r²SCAN gives Ca2Pd4ZnSb3 (P-4m2, tetragonal) a lattice parameter a of 4.492 Å and a lattice constant c of 10.64 Å.
GGA-PBEsol gives a Ni-on-Al substitution (Ni_Al) in LaGa6Al (P4/mmm, tetragonal) (1 of 4 replaced) a N(E) within ~0.4 eV of E_F of 0.365 states/eV per atom.
MS-B86bl predicts that BaAg2Sn2 (I4/mmm, tetragonal) (remark: doubtful: it includes the strain energy of another functional's geometry) has a heat of formation of -0.47 eV atom⁻¹.
r²SCAN+D3(BJ) predicts that a neutral vanadium-on-Nb antisite (site 2 of 2) in Nb2WVS8 (Pmm2, orthorhombic) (24-atom simulation cell) (remark: doubtful) has a spin polarization ratio near the Fermi energy of -33.67 %.